compound, system, functional, maximum displacement d_max of any host atom in response to all H in the supercell [Å], host-lattice strain energy per cell due to all H atoms [eV]
atomic H on the Si/Ti-terminated C54-TiSi2(131) surface, "axes a < b < c, the most weakly bound atom of an adsorbed layer of 9.5 H atoms/nm² (7 per cell), with the others left on the surface, most stable site", rev-vdW-DF2, 0.26, 0.72